Formula, Symmetry, System, Functional, γ_surf [J m⁻²]
orthorhombic Ba3Pt2Zn, "Pnma, no. 62", (0 0 1) slab, r2SCAN, 0.45
monoclinic TiTaMo, "C2/m, no. 12", (0 1 0) slab, r²SCAN+rVV10, 2.79
CsSCN, Pnma, (010) surface, r2SCAN, 0.12
chalcopyrite CdGeP2, "I-42d, no. 122", (1 0 3) slab, r2SCAN, 0.78
rhombohedral Zr5CN4, "R-3m, no. 166", (10-17) slab, r2SCAN, 1.88
rhombohedral CdAl4P4Se, "R3m, no. 160", (11-20) slab, r²SCAN+rVV10, 0.94
V2GaC MAX phase, -, (0001) slab, r2SCAN, 2.47
trigonal Ti2Nb3Mo4, "P-3m1, no. 164", (01-13) slab, r2SCAN, 2.73
rhombohedral Sc5Zr3N8, "R-3m, no. 166", (01-12) slab, r2SCAN, 1.51
rhombohedral TlYTe2, "R-3m, no. 166", (10-14) slab, r²SCAN+rVV10, 0.43
Nb5GaSb2, I4/mcm, (110) surface, r2SCAN, 1.69
clinopyroxene CaZnGe2O6, "C2/c, no. 15", (1 1 0) slab, r2SCAN, 0.78